Simulation summary

Crystal; Space group; System; Functional; Remark; Result
monoclinic ZrO2; -; Ga–N defect pair (Ga_Zr–N_O), charge +3, at a 3-fold site of O, C1 symmetry, atom: the defect's N, with 2 O, 1 Ga and 1 Zr as neighbours; r2SCAN; -; "single-atom spring constant k_max along the stiffest direction with all other atoms clamped 50.4 eV/Å²; on-site force constant along the intermediate principal axis (all other atoms fixed) 32.9 eV/Å²; smallest eigenvalue of the on-site force-constant matrix with all other atoms held fixed 9.16 eV/Å²"
beta-Ga2O3; #12; In–Mg defect pair (In_Ga–Mg_Ga), charge +1, spin 1, on the Ga site with 6 O at a mean 2.00 Å and the Ga site with 6 O at a mean 2.00 Å, about C1 symmetry, nucleus: Ga with 6 O at 1.92 to 2.12 Å, 2.12 Å from the atom with the most spin; HSE06; the isotropic part lacks core polarization; "smallest-magnitude principal value of the ⁶⁹Ga hyperfine tensor -18.5 MHz; ⁶⁹Ga principal hyperfine coupling constant (second largest in magnitude) -18.9 MHz; principal value of A(⁶⁹Ga) with the greatest magnitude -19.1 MHz"
cubic InP; #216; C–Cd defect pair (C_P–Cd_In), charge -1, spin 1/2, about C3v symmetry, nucleus: In with 4 P at 2.55 to 2.57 Å, 6.57 Å from the atom with the most spin, mean of 3 alike; r2SCAN on HSE06 geometries; -; site spin magnetisation (Voronoi-cell integration) 0.005 electrons
Si-I; -; N–S defect pair (N_Si–S_Si), charge 0, spin 1/2, about C3v symmetry, nucleus: Si with 4 Si at 2.36 to 2.37 Å, 5.92 Å from the atom with the most spin, mean of 6 alike; DD-PBE0 on HSE06 geometries; "the cell is far too small for this state; sensitive to the k-mesh"; site spin magnetisation (Voronoi-cell integration) 0.008 electrons
amorphous Al2O3 with 7.2 OH per nm²; -; O atom (bonded to C and Si) of intact adsorbed SiPh(OMe)3, coverage 0.45 per nm²; PBEsol ΔSCF on r2SCAN+rVV10 geometries; "not checked against measurements; one small patch, and a learned potential made the glass; the surface is metastable, as it has a lower form"; core-level O 1s binding-energy shift (relative to O bonded to C and Si in gaseous SiPh(OMe)3) 0.10 eV
Cl-modified Al(110) (6.7 Cl nm⁻² added to the bare surface); -; recoil ejection of Al from the surface, θ = 0° kick along the outward normal to Al, anchored by 7 Al-Al and 2 Al-Cl bonds, 2.08 Å below the highest atom, 0.90 nm² cell, 0 K; r2SCAN; this method missed its lab check on differences between elements' cohesive energies; energy to remove a neutral Al atom to infinity without relaxation 4.22 eV
additional iron atom in the amorphous HfO2 matrix; -; averaged over the lowest-energy site in each cell; HSE06 on r2SCAN geometries; "not checked against measurements; a learned potential made the glass; charge or spin leaves the guest in some cells; this method may prefer other sites"; "E(1+/0) - E_VBM 4.42 eV; E(0/1-) - E_VBM 4.80 eV"
polar Pca2₁ Hf0.5Zr0.5O2 with anion-site N at 3.12% and charge-compensating O vacancies at 1.56% of the O sites; -; film orientation (111), biaxial strain -2%, alloy model: one Hf16Zr16O61N2 SQS, domain state: single, tensor axes: 1 = long axis, 3 = P direction from the fluorite reference; r2SCAN; not checked against measurements; "elastic stiffness C11 415 GPa; elastic stiffness C22 413 GPa; elastic stiffness C33 416 GPa; elastic stiffness C23 145 GPa; elastic stiffness C13 134 GPa; elastic stiffness C12 172 GPa"
third transition state in the aqueous cleavage of the Si-O bond of Si(CF3)(OH)2-OSiH3 (a cluster model of a low-k film or a silane's monolayer) by water; -; "3 further explicit waters, in pure water, associative path; at this point: H transfer"; B3LYP-D4/C-PCM; -; "Si–O distance to the leaving group 1.860 angstrom; imag. freq. (abs. value) 568 1/cm"
Ru(10-10) with 1.1 F per nm² on its terrace; -; etch step *RuF3 + *F → RuF4(g) (the Ru is an adatom, and takes F from the terrace), 0.92 nm² cell; rev-vdW-DF2//r2SCAN+rVV10; "not checked against measurements; its electronic state is in doubt; r2SCAN+rVV10's magnetism here may be an artefact; the initial surface has a lower form; the open-shell product is less sure"; ΔE_rxn (to separated products) 5.13 eV
additional ruthenium atom in the amorphous W50Si20N30 matrix; -; starting positions at the largest voids, after relaxation, mean over sites; RPBE on r2SCAN geometries; "the same calculation in r2SCAN missed its lab check; a learned potential made the glass; an estimate, as the glass settled further at some sites; single hops understate the barrier to diffusion"; solution energy at the saddle point of the lowest-barrier hop, relative to bulk Ru 1.67 eV
wurtzite AlN; #186; Sc–vacancy defect pair (Sc_Al–V_Al), charge -1, spin 1, about Cs symmetry, nucleus: Al with 4 N at 1.87 to 1.89 Å, 1.87 Å from the atom with the most spin, mean of 2 alike; r2SCAN on HSE06 geometries; the isotropic part lacks core polarization; "²⁷Al isotropic hyperfine coupling constant -14.7 MHz; ²⁷Al anisotropic hyperfine constant b (A∥ = a + 2b) 0.39 MHz"